Calculated properties

formula; symmetry; functional; theoretical widest band gap in the vicinity of the Fermi level [eV]; theoretical energy gap between occupied and unoccupied states [eV]
Fr2TlAlF6; Fm-3m; hybrid DFT (HSE06); 6.736; 6.736